Computed values

| Crystal | Symmetry | System | Functional | Remark | Result | measured |
|---|---|---|---|---|---|---|
| Cu2ZnHfS4 | I-4 | -1% uniaxial strain along [110] | PBEsol | - | unit-cell parameter c 10.88 Å; crystallographic density D$_{x}$ 5.400 g/cm^3; mean NN distance 2.299 Å; minimum first-shell distance around Cu 2.279 Å; longest Cu–X distance (X = first-shell neighbor) 2.283 Å; ⟨ε$_{⊥}$⟩ 0.372 % | - |
| rock-salt titanium mononitride | Fm$\bar{3}$m, No. 225 | [111] axis strained by -3.6%, remaining dimensions unchanged | PBE | - | calculated band gap 0.00 eV | unstrained TiN (rock-salt (B1), Fm-3m): band gap = 0 eV (a metal, no gap) |
| orthorhombic ordered Sn$_{0.75}$Ge$_{0.25}$O$_{2}$ | Pmmm, No. 47 | - | PBEsol | doubtful: it includes the strain energy of another functional's geometry | E − E(Immm ordering) 18.60 meV per atom | - |
| monoclinic niobium(IV) oxide | C2/m, No. 12 | biaxial ε$_{∥}$ = +0.75%, (001) plane | PBE | - | lattice constant a 13.37 Å; b 3.914 Å; unit-cell parameter c 6.834 Å; crystallographic density D$_{x}$ 4.989 g/cm^3; mean NN distance 1.946 Å; minimum first-shell distance around Nb 1.788 Å | unstrained NbO2 (I41/a): density = 5.9 g/cm³ (single crystal, 293 K) |
| trigonal Hf$_{2}$O$_{6}$Zr | P$\bar{3}$m1, No. 164 | external pressure of 5 GPa | optB88-vdW | - | calculated minimum direct band gap 3.789 eV | - |
| tetragonal AlLa$_{2}$O$_{6}$Ru | P4/mmm, No. 123 | external pressure of 3 GPa | r²SCAN | - | net magnetization 0.10 Bohr magnetons per atom | - |
| delafossite CuO$_{2}$Rh | R$\bar{3}$m, No. 166 | - | PBEsol | - | calculated minimum direct band gap 0.989 eV | - |
| trigonal Al$_{5}$InP$_{6}$ | P31m, No. 157 | - | HSE06@PBE | - | calculated minimum direct band gap 2.865 eV | - |
| orthorhombic Al$_{2}$As$_{3}$In$_{4}$P$_{3}$ | Pmm2, No. 25 | - | PBEsol | - | calculated band gap 0.63 eV | - |
| tetragonal BiNbO$_{6}$Pb$_{2}$ | P4/mmm, No. 123 | - | PBEsol | - | near-Fermi-level density of states (DOS, window half-width ≈ 0.2 eV) 0.199 states/eV per atom | - |
| MoNbTe$_{4}$ | - | nanosheet, isotropic in-plane strain of +0.5% | PBEsol | - | near-Fermi-level density of states (DOS, window half-width ≈ 0.2 eV) 0.378 states/eV per atom | - |
| hexagonal N$_{3}$NbTaV | P$\bar{6}$, No. 174 | biaxial ε$_{∥}$ = +1%, (11$\bar{2}$0) plane | PET-OMat-S (machine-learned potential) | - | E$_{strained}$ − E$_{unstrained}$ 3.126 meV per atom; average in-plane normal stress (+ tensile, − compressive) 4.704 GPa | - |